| compound | space group | case | method | result |
|---|---|---|---|---|
| Zn2TiO4 | P4322 | Zn vacancy, site 4a at 0 0.24 0 | r2SCAN with HSE06 band edges | unpaired electrons (charge +3) 1; unpaired electrons (charge +2) 2; unpaired electrons (charge +1) 1; unpaired electrons (charge 0) 0.00; unpaired electrons (charge -2) 0.00 |
| tetragonal TbSF | No. 129 | praseodymium-for-terbium substitution, in the growth regime where the defect forms most readily | r2SCAN with HSE06 band edges | formation energy with Fermi level at valence band top (charge +1) 0.06 eV; formation energy with Fermi level at valence band top (charge 0) 0.10 eV |
| Zn5TeSe4 | I-4m2 | V on Zn's site, site 4e at 0 0 0.19 | r2SCAN with HSE06 band edges | zero phonon line (hole capture at charge 0) 1.06 eV; relaxation energy (hole capture at charge 0) 0.30 eV; mean phonon energy (hole capture at charge 0) 21 meV; lower bound on the Huang Rhys factor (hole capture at charge 0) 14.0; classical barrier to nonradiative capture (hole capture at charge 0) 0.50 eV; emission peak if radiative (hole capture at charge 0) 0.77 eV |
| double perovskite La2ZnIrO6 | - | (010)-oriented surface, 2 O termination above La, from the bulk band edges | HSE06 | ionization energy 5.5 eV |
| double perovskite Sr$_{2}$CaReO$_{6}$ (010) surface | - | top layer O, then O and Sr | r2SCAN | moment within spheres of topmost atoms (Re) 0.15 μB |
| zinc blende GaAs | No. 216 | zinc-for-gallium substitution next to a tellurium-for-arsenic substitution | r2SCAN | lowest energy found relative to the nearest pair (charge 0, 4.7 Å apart) 0.21 eV |
| r-BS | - | hydrogen interstitial defect | r2SCAN+rVV10 with HSE06 band edges | zero phonon line (hole capture at charge 0) 1.57 eV; relaxation energy (hole capture at charge 0) 1.79 eV |
| trigonal Cu$_{3}$PO$_{4}$ (10$\bar{1}$2) surface | No. 164 | top layer 2 Cu (out of Cu$_{2}$O$_{2}$), then O, 2 O (out of Cu$_{2}$O$_{2}$) and Cu | r2SCAN | tensile surface stress averaged over directions 0.7 N/m |